First-principles data

| Compound | Space group | Case | Theory | Average volume per atom [A^3/atom] |
|---|---|---|---|---|
| F₂O₆P₂S | P3̄, No. 147 | - | rVV10 | 12.5 |
| BaNOY | P4/mmm, No. 123 | - | HSE06 hybrid DFT | 17.9 |
| Li₂ZnSnS₄ (lithium zinc tin sulfide) | I4̄2m, No. 121 | - | DFT-LDA | 20.0 |
| Na₂TaBiO₆ (sodium tantalum bismuth oxide) | R3, No. 146 | - | PET-MAD-S 1.6 (machine-learned potential) | 12.4 |
| Ti-Ta-Ag-Al compound Ti₄TaAg₃Al₂ | P4mm, No. 99 | - | MACE-MPA-0 (machine-learned potential) | 16.9 |
| Ba₂LuO₆P | Fm3̄m, No. 225 | ε_biax = +1.6% in the (001) plane | r²SCAN+rVV10+SOC | 12.7 |
| ordered Mg₀.₅Zn₀.₅Te | I4̄2d, No. 122 | ε_biax = +1% in the (110) plane | PET-OMAD-S (machine-learned potential) | 31.0 |
| Rb2HgSe | Fm-3m | - | vdW-DF2 | 37.7 |